DFT results

Calculations on Y3NiZn2Al3 (space group P-62m, #189) with MACE-MPA-0 (machine-learned potential) yield a bulk modulus B of 68 GPa.